aqueous acid attack by H₃O⁺ on cluster-modeled ZrO₂ (Zr(OH)F₂-OZr(OH)₃) with hydrolytic Zr-O bond rupture, 3 further explicit waters, etchant at 1 mol/L, hydrolysis
functional: ωB97M-V/SMD//B3LYP-D4
remark: this method missed its lab check; includes the metal's uptake of water; the metal may hold too few waters; forms with a further bridge, which can be much lower, were left out
E_el(reactant complex) − E_el(separated reactants): -194.9 kJ mol⁻¹
transition-state electronic energy for Zr–O bond cleavage relative to separated reactants: -132.9 kJ mol⁻¹
electronic energy change from the isolated reactants to the product complex: -147.9 kJ mol⁻¹